DFT results

* zinc-blende Si0.5Ge0.5: SCAN energy per atom referenced to the I-4m2 structure -385.3 meV atom⁻¹